Calculated properties

Compound	Space group	Theory	Result	experiment
K3ZnH5	I4/mcm, No. 140	HSE06	calculated band gap 4.81 eV	-
Zn(NH3)2I2	Fmm2, No. 42	HSE06+D3	net moment 0.00 μB/atom	-
NaSrP	P-62m, No. 189	r2SCAN	electronic permittivity 6.71	-
CuInGe2P4	I-4	HSE06	calculated least direct gap 1.61 eV; density 4.49 g/cm³; energy above competing phases -3 meV/atom	-
calcium chlorite (Ca(ClO2)2)	C2, No. 5	r2SCAN	density 2.42 g/cm³; energy above competing phases 421 meV/atom; cohesive energy 3.06 eV/atom	Ca(ClO2)2 (phase not stated): density = 2.71 g/cm³ (298 K)
RbTaB6O12	R3, No. 146	r2SCAN+rVV10	net moment 0.00 μB/atom	-
NbTe4I	P-1, No. 2	r2SCAN+D4	holes' least distance to the next band, among the states near their edge 0.22 eV; hole mass in the lightest direction 0.40 mₑ; hole mass in the heaviest direction 1.94 mₑ; holes' distance to the next band at their edge 0.31 eV; ratio of the heaviest to the lightest electron mass within the layers 6.5; electron mass in the lightest direction within the layers 0.36 mₑ	-
La3BN	P3m1, No. 156	r2SCAN+rVV10	energy of formation -0.52 eV/atom	-